{"compound": "RhNiAl2", "space_group": "P4/mmm", "system": "pressurized to 3 GPa", "method": "DFT-PBEsol", "atomic volume [Å³ per atom]": 12.4}